{"compound": "C11H15Cl6NO3", "space_group": "P21", "method": "r2SCAN+rVV10", "m_h* (∥ b) [m₀]": 2.6, "effective hole mass parallel to a [m₀]": 3.1}
{"compound": "CH3NH3F", "space_group": "R3m", "method": "r2SCAN+rVV10", "ab-plane hole mass [m₀]": 4.5, "hole effective mass along c [m₀]": 3.9}